Calculated properties

## interphase-boundary diffusion of Ge along coincidence-matched Rh(111)/O-terminated α-quartz SiO2(0001), 13:4 heterointerface supercell, azimuthal angle 13.9°, misfit strain of -1.5% and -1.5% accommodated in SiO2
PBEsol results
remark: the same calculation in r2SCAN missed its lab check; an idealized interface; metastable, as the host can rebuild around the defect
migration barrier of the Ge interstitial or interstitialcy (along [-101]): 1.36 eV
migration barrier of the Ge interstitial or interstitialcy (along [1-21]): 1.36 eV